When LaMg2Ni9 [R-3m] is calculated with PBEsol, at 300 K with vibrations, the vibrationally corrected PBEsol equilibrium volume at 300 K is 13.33 Å^3/atom.